Task: estimate the r2SCAN result for ZrAu₅Sb in No. 123.
Answer: phonon-induced electrical resistivity parallel to the basal plane at room temperature 29.95 uOhm cm, phonon contribution to the c-axis resistivity at room temperature 49.35 uOhm cm, electron-phonon interaction constant lambda 0.764 and electronic MFP λe (T = 300 K) 3.875 nm

Task: estimate the HSE06 result for Ti₂Rh₄SiGe in No. 65 (+1.5% (001) biaxial strain).
Answer: DOS within ~0.2 eV of EF 0.109 states/eV per atom, elastic strain energy 9.874 meV per atom and mean in-plane stress (negative in compression) 7.543 GPa